Simulation summary

r²SCAN+U predicts that Y2Ni2O7 (Fd-3m) has a bulk elastic modulus of 207 GPa.

r2SCAN meta-GGA gives Sc4RuCu3 (#123) a bulk elastic modulus of 106 GPa.